Calculated properties

When a Ga2NAs(11-20) slab [P3m1] (7.1 Å film) is calculated with DFT-PBEsol, the specific surface energy is 0.13 J/m².
When 2H-NbS2 is calculated with SevenNet-l3i5 (machine-learned potential) (remark: doubtful: it includes the strain energy of another functional's geometry), the ΔEf is -1.01 eV per atom. Experimentally, NbS2 (phase not stated) has a formation enthalpy of -1.23 eV/atom (298.15 K).
We ran PET-OMat-S (machine-learned potential) on NiCo2FeB2 [Fmm2] and found that its modulus of rigidity (Hill average) is 103.3 GPa, its polycrystalline Young's modulus (Hill) is 271.6 GPa, its Voigt-Reuss-Hill Poisson ratio ν_VRH is 0.315, its polycrystalline longitudinal sound velocity is 6.917 km s⁻¹, its transverse sound velocity vt of the polycrystalline aggregate is 3.594 km s⁻¹ and its θD^el is 580.1 K.
When Zr4CN3 [R-3m] is calculated with DFT-r2SCAN, the density of states within about 0.4 eV of the Fermi energy is 0.291 states/eV per atom.
When a germanium dopant on a bismuth site (Ge_Bi) in Al2BiScO6 [R3] (1 in 4) is calculated with mBJ (remark: doubtful), the calculated largest energy gap near the Fermi level is 1.432 eV.
When a bismuth dopant on a tellurium site (Bi_Te) in B8 MgTe (1 in 24) is calculated with DFT-r2SCAN, the total spin moment per cell is 1 μ_B and the largest on-site spin moment is 0.208 μ_B.
When a chlorine dopant on a nitrogen site (Cl_N) in TiN [P6_3/mmc] (1 in 18) is calculated with SevenNet-l3i5 (machine-learned potential), the energy of substitution is 2.56 eV.
When Sn4CuAu3 [P-3m1] is calculated with PET-MAD-S 1.6 (machine-learned potential), the ΔEf is -0.10 eV per atom.
We ran HSE06@PBE on ZnCd2MgSe4 [I-4] and found that its calculated largest energy gap near the Fermi level is 1.986 eV and its calculated HOMO-LUMO gap is 1.986 eV.
We ran DFT-PBE on a slab cut parallel to the (001) plane of ZrHfSi2 (about 12 Å thick (on the ordered crystal's own axes), with Sc for the outermost Zr) and found that its density of states within about 0.2 eV of the Fermi energy is 0.596 states/eV per atom.
We ran DFT-PBEsol on a free-standing 2D crystal of In6TeS5 (remark: doubtful: the cell and its end members may not have kept one structure) and found that its E_mix (reference: InTe and InS sheets of the same type) is 7.594 meV/atom.
We ran DFT-PBEsol on a neutral La vacancy in LaRh3B2 [P6/mmm] (36-atom cell, from the pure elements) and found that its defect formation enthalpy ΔHf is 3.03 eV.